Computed values

compound; case; functional; remark; quadrupole coupling C_Q of ¹⁷O [MHz]
amorphous 5:1:6 indium-gallium-zinc oxide; "O atom (bonded to 2 In and 1 Zn; 2.49 Å from the defect) at an O vacancy (charge +2; the missing O was bonded to 3 In; nearest metals In at 2.3 Å, In at 2.5 Å, In at 3.0 Å, In at 3.2 Å and In at 3.3 Å)"; LAK on r²SCAN geometries; "such values missed their lab check; a learned potential made the glass; includes a lasting rearrangement of the glass"; 4.73